Simulation summary

Within r2SCAN+rVV10//rev-vdW-DF2, atomic H adsorbed on Ir(111) precovered with 2.5 Me-amd per nm² (1.61 nm² cell, Me-amd: N,N'-dimethylacetamidinate) (remark: the same calculation in rev-vdW-DF2 missed its lab check on clean surfaces) is found to have a formation energy (against H2(g)) of -0.61 eV.
the CHCCHCHCHCC adsorbate on Rh(100) was studied in r2SCAN+rVV10//rev-vdW-DF2 (remark: the same calculation in rev-vdW-DF2 missed its lab check), where its formation energy (against CH4(g) and H2(g)) equals 6.54 eV.
Within r2SCAN, interstitial O near the interface of amorphous HfO2 on amorphous InGaZnO4 (0.8 Å into the amorphous InGaZnO4 from interface 2, bonded to 1 Hf + 1 In + 1 O at charge +1, bonded to 1 Ga + 2 Hf at charge -2, Fermi level at the VBM of amorphous InGaZnO4, against O2 molecules) (remark: one site in one model; includes a wider rearrangement of the stack; not converged with the cell's size; not checked against measurements) is found to have a formation energy (charge -2) of 3.51 eV.
Within rev-vdW-DF2, OH on Al/Rh-terminated RhAl(110) with 3.0 preadsorbed AlCl per nm² (surface cell area 1.01 nm²) (remark: this method missed its lab check on clean surfaces; the search may have missed a lower arrangement of the layer) is found to have a formation energy (against H2O(g) and H2(g)) of -0.64 eV and a change in adsorption energy from the clean surface (positive if weaker) of 0.04 eV.